r2SCAN meta-GGA gives MoNpCdO<sub>6</sub> [P4<sub>2</sub>nm, no. 102] a net magnetization of 0.00 μB/atom.
r2SCAN meta-GGA gives Co<sub>5</sub>Ta<sub>3</sub>B<sub>2</sub> [P4/mbm, no. 127] a net magnetization of 0.00 μB/atom.
r2SCAN meta-GGA predicts that La2Co2Ge [C2/c] has a net magnetization of 0.00 μB/atom.
r2SCAN+U predicts that Li5Cu(PO4)(P2O7) [P-1] has a net magnetization of 0.05 μB/atom.
r2SCAN meta-GGA gives Ti<sub>10</sub>GeBi<sub>6</sub> [P-31m, no. 162] a net magnetization of 0.03 μB/atom.
r2SCAN meta-GGA predicts that AlCuCoV [F-43m, no. 216] has a net magnetization of 0.00 μB/atom.
r2SCAN+rVV10 gives La<sub>3</sub>SbN [Cmmm, no. 65] a net magnetization of 0.00 μB/atom.
r2SCAN meta-GGA gives MgY<sub>2</sub>La<sub>5</sub> [Fmm2, no. 42] a net magnetization of 0.09 μB/atom.
r2SCAN meta-GGA gives TlPuO4 [P21/c] a net magnetization of 0.00 μB/atom.
r2SCAN+U predicts that K2LiPuCl6 [P21/c] has a net magnetization of 0.50 μB/atom.
r2SCAN meta-GGA gives Mo<sub>3</sub>U<sub>2</sub>Si<sub>4</sub> [P2<sub>1</sub>/c, no. 14] a net magnetization of 0.47 μB/atom.
r2SCAN meta-GGA gives PtPd<sub>2</sub>Fe<sub>3</sub> [Cmmm, no. 65] a net magnetization of 1.77 μB/atom.
r2SCAN meta-GGA gives Sc6NbAl5 [Immm] a net magnetization of 0.00 μB/atom.
r2SCAN meta-GGA predicts that HfNiB3 [Cmcm] has a net magnetization of 0.00 μB/atom.
r2SCAN meta-GGA gives IrCo<sub>3</sub>Nb<sub>2</sub> [P6<sub>3</sub>/mmc, no. 194] a net magnetization of 0.00 μB/atom.
r2SCAN meta-GGA gives FeMgGe<sub>4</sub> [I4/mcm, no. 140] a net magnetization of 0.00 μB/atom.